Simulation summary

Formula  Case  Method  Remark  Energy cost of removal at the easiest site found, with any ligands abstracted from the surface [eV]
I-adsorbed Ru(0001) (θ = 7.9 I/nm², initially adsorbate-free surface)  removal of one surface atom as RuI4(g), in-plane supercell area: 0.76 nm2  rev-vdW-DF2//r²SCAN+rVV10  not checked against measurements; an upper bound  6.65
Ir(111)-O(2×2) at θ_O = 1/4 ML in fcc sites, after 3.9 nm⁻² of F adsorb  removal of one surface atom as IrF(g), in-plane supercell area: 1.02 nm2  rev-vdW-DF2//r²SCAN+rVV10  not checked against measurements; an upper bound  7.80
GaN(0001) with 75% of the surface Ga atoms terminated by OH and 25% by H₂O, after adsorption of 3.8 HCl/nm²  removal of one surface atom as GaCl3(g), in-plane supercell area: 1.05 nm2  r²SCAN+rVV10  not checked against measurements; a rebuilt layer, which a real surface needn't reach; an upper bound; the polar slab has an unscreened field; the starting surface has a lower form  4.81
Ge(111), with one H on each top Ge atom, after adsorbing 0.8 HCl per nm²  removal of one surface atom as GeCl(g), 1.25 nm² cell  rev-vdW-DF2//r²SCAN+rVV10  not checked against measurements; a rebuilt layer, which a real surface needn't reach; an upper bound  4.20